Simulation summary

Compound; System; Method; Remark; Result
an isolated pair of neutral H and Cl atoms; lowest electronic state found, relative to the separate atoms; scalar-relativistic Hartree-Fock; not checked against measurements; "potential energy of interaction with the atoms 0.25 Å apart 287.0 eV; potential energy of interaction with the atoms 0.3 Å apart 204.0 eV; potential energy of interaction with the atoms 0.35 Å apart 149.7 eV; potential energy of interaction with the atoms 0.4 Å apart 111.1 eV; potential energy of interaction with the atoms 0.45 Å apart 82.55 eV; potential energy of interaction with the atoms 0.5 Å apart 61.08 eV"
isolated neutral Ba–La atom pair; lowest-energy electronic solution found, vs. two non-interacting atoms; scalar-relativistic MP2; not checked against measurements; "potential energy of interaction with the atoms 0.9 Å apart 520.4 eV; potential energy of interaction with the atoms 1 Å apart 348.9 eV; potential energy of interaction with the atoms 1.1 Å apart 243.7 eV; potential energy of interaction with the atoms 1.2 Å apart 174.1 eV; potential energy of interaction with the atoms 1.3 Å apart 125.8 eV; potential energy of interaction with the atoms 1.4 Å apart 90.71 eV"
isolated neutral Li–Be atom pair; lowest-energy electronic solution found, vs. two non-interacting atoms; scalar-relativistic LDA; not checked against measurements; "potential energy of interaction with the atoms 0.6 Å apart 32.88 eV; potential energy of interaction with the atoms 0.7 Å apart 21.08 eV; potential energy of interaction with the atoms 0.8 Å apart 14.54 eV; potential energy of interaction with the atoms 0.9 Å apart 10.72 eV; potential energy of interaction with the atoms 1 Å apart 8.316 eV; potential energy of interaction with the atoms 1.1 Å apart 6.665 eV"
isolated neutral Se–La atom pair; lowest-energy electronic solution found, vs. two non-interacting atoms; scalar-relativistic PBE0; not checked against measurements; "potential energy of interaction with the atoms 0.3 Å apart 11095.5 eV; potential energy of interaction with the atoms 0.35 Å apart 7537.2 eV; potential energy of interaction with the atoms 0.4 Å apart 5166.6 eV; potential energy of interaction with the atoms 0.45 Å apart 3647.2 eV; potential energy of interaction with the atoms 0.5 Å apart 2667.4 eV; potential energy of interaction with the atoms 0.6 Å apart 1530.3 eV"
isolated neutral Mn–Ni atom pair; lowest-energy electronic solution found, vs. two non-interacting atoms; scalar-relativistic PBE0; not checked against measurements; "potential energy of interaction with the atoms 0.25 Å apart 7574.9 eV; potential energy of interaction with the atoms 0.3 Å apart 4883.1 eV; potential energy of interaction with the atoms 0.35 Å apart 3323.3 eV; potential energy of interaction with the atoms 0.4 Å apart 2359.0 eV; potential energy of interaction with the atoms 0.45 Å apart 1632.6 eV; potential energy of interaction with the atoms 0.5 Å apart 1136.5 eV"
isolated neutral Al–Fe atom pair; lowest-energy electronic solution found, vs. two non-interacting atoms; scalar-relativistic MP2; "not checked against measurements; far from CCSD(T), as second order isn't enough"; potential energy of interaction with the atoms 1.4 Å apart 7.309 eV
isolated neutral Ar–Ca atom pair; lowest-energy electronic solution found, vs. two non-interacting atoms; scalar-relativistic Hartree-Fock; not checked against measurements; "potential energy of interaction with the atoms 0.2 Å apart 7105.8 eV; potential energy of interaction with the atoms 0.25 Å apart 4573.3 eV; potential energy of interaction with the atoms 0.3 Å apart 3082.8 eV; potential energy of interaction with the atoms 0.35 Å apart 2116.6 eV; potential energy of interaction with the atoms 0.4 Å apart 1507.3 eV; potential energy of interaction with the atoms 0.45 Å apart 1111.5 eV"
isolated neutral Ru–I atom pair; lowest-energy electronic solution found, vs. two non-interacting atoms; scalar-relativistic ωB97M-V; not checked against measurements; "potential energy of interaction with the atoms 0.35 Å apart 8838.7 eV; potential energy of interaction with the atoms 0.4 Å apart 6098.6 eV; potential energy of interaction with the atoms 0.45 Å apart 4406.1 eV; potential energy of interaction with the atoms 0.5 Å apart 3279.9 eV; potential energy of interaction with the atoms 0.6 Å apart 1873.5 eV; potential energy of interaction with the atoms 0.7 Å apart 1081.2 eV"